Sc7Si3 in R-3 by r²SCAN => average volume per atom 21 Å³/atom
carbon dioxide-III by HSE06 => theoretical VBM–CBM gap 8.3 eV
LaMg3N3 in C2/m by PET-MAD, harmonic, on a structure that the potential relaxed and DFT didn't => wavenumber of the lowest-lying q = 0 optical phonon computed with an ML potential (negative for an unstable mode) 42 cm⁻¹, MLIP highest zone-center phonon frequency without the non-analytical correction 656 cm⁻¹, lowest vibrational wavenumber among modes that double the unit cell (machine-learned force field, negative when imaginary) 26 cm⁻¹, most negative phonon frequency (MLIP, 0 if no imaginary modes) 0 cm⁻¹, MLIP maximum phonon frequency 689 cm⁻¹, first moment of the normalised phonon DOS from a machine-learned potential 343 cm⁻¹
CuPdO2 in Fmmm by r2SCAN+U => maximum magnetic moment on an individual atom 0.63 Bohr magnetons, net magnetization 0.00 T, FM stabilisation energy against the most favourable competing order -32 meV per magnetic atom
Cu2ZrO5 in I4/mcm by r²SCAN => net magnetization 0.2 μ_B/atom
Ca5CAs2 in P2_1/c by r²SCAN => theoretical VBM–CBM gap 0.7 eV
Sr2Ca3O5 in C2/m by r²SCAN => volumetric mass density 4.11 g/cm3, energy above the convex hull of competing phases 33 meV/atom, E_coh 5.49 eV atom⁻¹
Mn6CoIr2 in C2/m by r²SCAN => average volume per atom 13 Å³/atom
Y6B in Pmma by r²SCAN => average volume per atom 29 Å³/atom
CaMn4C3 in P4/mmm by PBEsol => G-modulus 65 GPa, Young's modulus 171 GPa
Li6Fe5CoAs6 in C222, (001) slab by r²SCAN => electron work function 2.9 eV
BNO4 in P2_1, (001) slab by r2SCAN+rVV10 => specific surface energy 0.1 J/m2
rubidium metaphosphate in P2_1/c, (10-2) slab by r²SCAN => VBM depth below vacuum 5.8 eV
Ta3Mn3C in I4_1md by r²SCAN => volumetric mass density 12.21 g/cm3, energy above the convex hull of competing phases 20 meV/atom, E_coh 6.20 eV atom⁻¹, DOS at the Fermi level 0.37 per eV per atom
Sr2HfS4 in I-42d by r2SCAN+rVV10 => average volume per atom 22 Å³/atom
MnMo2O7 in C2/c by r²SCAN => E_f -2.1 eV atom⁻¹
FeGa6CrO12 in C2/c by r2SCAN+U => volumetric mass density 5.70 g/cm3
VNiGe in Pnma by PBEsol => theoretical VBM–CBM gap 0.0 eV
Be6SiC4 in P-4m2 by r²SCAN => volumetric mass density 2.66 g/cm3, energy above the convex hull of competing phases 33 meV/atom, E_coh 5.52 eV atom⁻¹
PtSi3 in I4mm by r²SCAN => E_f 0.0 eV atom⁻¹
SnO2(N2O4) in P2_1/c by r2SCAN+rVV10 => net magnetization 0.0 μ_B/atom
melilite-type Y2Be2SiO7 by r²SCAN => E_f -3.4 eV atom⁻¹
monoclinic tricobalt tetraselenide, double counting: fixed, bands: r2scan, kelvin: 600 by r2SCAN+DMFT at 600 K with a fixed double counting, paramagnetic => DMFT-calculated electronic gap of the paramagnet 0.0 eV, mass renormalisation factor within DMFT 1.40, Sommerfeld coefficient γ per formula unit from DMFT 9.1 mJ/(mol K²), largest dynamically screened local magnetic moment along a single axis in the paramagnetic phase (DMFT) 0.25 Bohr magnetons, largest single-axis instantaneous local moment from dynamical mean-field theory 1.36 Bohr magnetons
FeIn2O4(OH) in P3m1 by r2SCAN+rVV10 => average volume per atom 11 Å³/atom